Crystal  System  Theory  Remark  Result
ClF3/fluorinated m-HfO2(-111) (18.3 F nm⁻²)  molecularly adsorbed at 0.76 per nm²  r2SCAN+rVV10  not checked against measurements; partly dissociated, with a bond stretched by over 18%; the surface is metastable, as it has a lower form; a bond of the surface opens  adsorbate binding energy Eb (more negative = stronger binding) -1.02 eV
SiMe2(NMe2)2 adsorbed on fluorinated α-Al2O3(0001), with 15.3 bridging F per nm²  molecularly adsorbed at 0.73 per nm²  RPBE-D3//r2SCAN+rVV10  not checked against measurements  adsorbate binding energy Eb (more negative = stronger binding) -0.48 eV
TiI3 adsorbed on the (110) facet of Al3Ti with Al as the terminating layer  -  optB88-vdW//rev-vdW-DF2  the same calculation in rev-vdW-DF2 missed its lab check  adsorption energy ΔE_ads (exothermic negative) -2.97 eV; energy of formation from Ti(s), HI(g) and H2(g) -5.60 eV
adsorbed SiCl4 on unpassivated Si(100) with a p(2×2) buckled-dimer reconstruction  molecularly adsorbed at 0.85 per nm²  rev-vdW-DF2//r2SCAN+rVV10  the same calculation in r2SCAN+rVV10 missed its lab check; at best metastable, as a reacted form is lower in r2SCAN+rVV10  adsorbate binding energy Eb (more negative = stronger binding) -0.43 eV
NH3 adsorbed on NiAl(110) exposing both Al and Ni atoms  -  optB88-vdW//rev-vdW-DF2  the same calculation in rev-vdW-DF2 missed its lab check  adsorption energy ΔE_ads (exothermic negative) -0.88 eV
MeCHO adsorbed on α-cristobalite SiO2(101) with 4.9 single silanols per nm²  molecularly adsorbed at 0.61 per nm²  ωB97M-V//r2SCAN+rVV10  the same calculation in r2SCAN+rVV10 missed its lab check; at best metastable, as a reacted form is lower in r2SCAN+rVV10  adsorbate binding energy Eb (more negative = stronger binding) -0.71 eV
SO2 adsorbed on the Ir(111)(2×2)-O surface with O in fcc hollows at 1/4 ML  molecularly adsorbed at 0.98 per nm²  r2SCAN+rVV10  not checked against measurements; a bond of the surface opens  adsorbate binding energy Eb (more negative = stronger binding) -1.88 eV
O2 adsorbed on bare bixbyite Y2O3(111)  coverage 0.52 per nm², intact  r2SCAN+rVV10  not checked against measurements  adsorbate binding energy Eb (more negative = stronger binding) -0.34 eV
H2S adsorbed on the bare (10-10) facet of Ru  molecularly adsorbed at 1.09 per nm²  vdW-DF2  the same calculation in r2SCAN+rVV10 missed its lab check; at best metastable, as a reacted form is lower in r2SCAN+rVV10  adsorbate binding energy Eb (more negative = stronger binding) -0.78 eV
Zr(NMe2)4 adsorbed on Si0.5Ge0.5(100)-(2×1), with one H on each dimer atom  coverage 0.82 per nm², intact  ωB97M-V//r2SCAN+rVV10  not checked against measurements; one random arrangement of the alloy  adsorbate binding energy Eb (more negative = stronger binding) -0.81 eV
CO adsorbed on Al/Co-terminated CoAl(110)  -  optB88-vdW//rev-vdW-DF2  the same calculation in rev-vdW-DF2 missed its lab check  adsorption energy ΔE_ads (exothermic negative) -2.23 eV; E_form (ref. CH4(g), H2O(g), H2(g)) 0.40 eV
CF2CCHC(CF2)OH adsorbed on Al-terminated θ-CuAl2(001)  -  optB88-vdW//rev-vdW-DF2  the same calculation in rev-vdW-DF2 missed its lab check; some starts fell apart, so it may be short-lived  adsorption energy ΔE_ads (exothermic negative) -3.47 eV; formation energy ΔEf with respect to gaseous H2O, CH4, HF and H2 7.68 eV
WCl6 adsorbed on hydroxylated monoclinic ZrO2(-111), with 4.5 bridging OH per nm²  coverage 0.75 per nm², intact  r2SCAN+rVV10  not checked against measurements; at best metastable, as a reacted form is lower in r2SCAN+rVV10; a bond of the surface opens  adsorbate binding energy Eb (more negative = stronger binding) -1.55 eV
Ru(acac)3 precursor on bare Mo(110)  molecularly adsorbed at 0.65 per nm²  r2SCAN+rVV10  this method missed its lab check; partly dissociated, with a bond stretched by over 18%; at best metastable, as a reacted form is lower in r2SCAN+rVV10  adsorbate binding energy Eb (more negative = stronger binding) -6.61 eV
HNMe2 adsorbed on amorphous Si3N4 with 4.3 NH2 and 4.3 NH per nm²  molecularly adsorbed at 0.86 per nm²  r2SCAN+rVV10  not checked against measurements; one small patch, and a learned potential made the glass; the surface is metastable, as it has a lower form  adsorbate binding energy Eb (more negative = stronger binding) -0.81 eV
TiCl4 adsorbed on bare InP(110)  coverage 0.68 per nm², intact  HSE06-D3//r2SCAN+rVV10  the same calculation in r2SCAN+rVV10 missed its lab check  adsorbate binding energy Eb (more negative = stronger binding) -1.53 eV